DFT-r2SCAN gives Ti<sub>2</sub>Rh<sub>4</sub>SiGe (Cmmm, No. 65) an atomic volume of 14 Å³/atom. DFT-PBEsol predicts that LiCdPTe<sub>4</sub> (I-4, No. 82) has an atomic volume of 32 Å³/atom. PET-OMAD-S (machine-learned potential) predicts that Ga6AlAsSb6 (Imm2) (-1% uniaxial strain along [100]) has an atomic volume of 28 Å³/atom. PET-OMat-S (machine-learned potential) predicts that Mg<sub>3</sub>ZrAu<sub>4</sub> (Im-3m, No. 229) has an atomic volume of 19 Å³/atom.